| crystal | space group | case | method | remark | result |
|---|---|---|---|---|---|
| tetragonal CdCl$_{8}$Li$_{4}$Na$_{2}$ | I4/mmm, No. 139 | neutral Cl antisite on the Li site, 30-atom cell, μ$_{i}$ = μ$_{i}$(pure element) | PBE+D3 | doubtful: it includes the strain energy of another functional's geometry | E$_{form}$ 3.90 eV |
| monoclinic B$_{8}$FeMn | P2/m, No. 10 | - | MACE-MPA-0 (machine-learned potential) | - | cell volume per atom 7.1 A^3/atom |
| tetragonal As$_{3}$GaIn$_{2}$ | I$\bar{4}$m2, No. 119 | (100) surface, 4.2 Å slab | PBEsol | - | nearest-neighbor distance averaged over all atoms 2.507 Å; distance between the top and bottom atomic planes of the slab 3.129 Å; shortest interatomic distance 2.404 Å |
| Mg17Tl6Al6 | C2 | neutral Mg vacancy (site 7 of 9), 29-atom cell, from the pure elements | LDA | - | E$_{form}$ 0.25 eV |